Computed values

Q: What does TM give for C10H22Cl4Se2Sn (No. 15) (at 1 GPa) (remark: doubtful)?
A: The direction-averaged hole mass mh (harmonic mean) is 5.915 m₀.

Task: estimate the HSE06+D3 result for NOClF4 (I4cm).
Answer: theoretical Eg (direct) 3.646 eV

Q: What does DFT (PBEsol) give for CuAuK2Se2 (No. 12)?
A: The ΔHf is -0.7 eV per atom.

Q: What does MACE-MPA-0 (machine-learned potential) give for Zr4N3 (No. 160) (-0.8% biaxial strain in the (0001) plane)?
A: The V/N is 14 Å³ per atom.